Calculated properties

Al<sub>2</sub>In<sub>4</sub>NSb<sub>5</sub> (#6) / GGA-PBEsol / formation energy: 0.05 eV per atom
PbSiGe<sub>2</sub> (#25) / MACE-MPA-0 (machine-learned potential) / formation energy: 0.22 eV per atom
In3GaP3As (Amm2) / HSE (remark: doubtful: it includes the strain energy of another functional's geometry) / formation energy: -0.34 eV per atom
CdCu<sub>2</sub>GeSeS<sub>3</sub> (#1), ordered, space group P1, 50% unlike pairs / BLYP (remark: doubtful: it includes the strain energy of another functional's geometry) / formation energy: -0.41 eV per atom
C6H4BClF3NO2 (C2/c) / DFT-LDA (remark: doubtful: it includes the strain energy of another functional's geometry) / formation energy: -0.90 eV per atom
Ca<sub>2</sub>CuF<sub>8</sub> (calcium copper fluoride) (#12) / GAM (remark: doubtful: it includes the strain energy of another functional's geometry) / formation energy: -2.54 eV per atom
Cu<sub>3</sub>SrGe<sub>4</sub>O<sub>12</sub> (#204) / AM05 (remark: doubtful: it includes the strain energy of another functional's geometry) / formation energy: -1.45 eV per atom
CoRbO<sub>6</sub>Cl (#149) / GGA-PBEsol / formation energy: -0.46 eV per atom
intermetallic Ni<sub>3</sub>PtPd<sub>3</sub>Al (#15) / HSE (remark: doubtful: it includes the strain energy of another functional's geometry) / formation energy: -0.43 eV per atom
Mn<sub>3</sub>Sn<sub>2</sub>O<sub>2</sub> (manganese tin oxide) (#166) / SCAN (remark: doubtful) / formation energy: -0.82 eV per atom
KCdCrBr<sub>6</sub> (potassium cadmium chromium bromide) (#149) / GGA-PBEsol / formation energy: -1.14 eV per atom
HfAsO<sub>4</sub>F (#12) / r²SCAN / formation energy: -2.69 eV per atom
intermetallic CaScAl<sub>6</sub> (#123) / N12 / formation energy: -0.31 eV per atom
NaAu<sub>3</sub>TiTe<sub>4</sub> (sodium gold titanium telluride) (#215) / r²SCAN / formation energy: -0.49 eV per atom
intermetallic TiNbPt<sub>14</sub> (#2) / HSE / formation energy: -0.51 eV per atom
Ti2FeIr2PdZn2 (P-4m2) / TM (remark: doubtful: the cell isn't fully relaxed) / formation energy: -0.56 eV per atom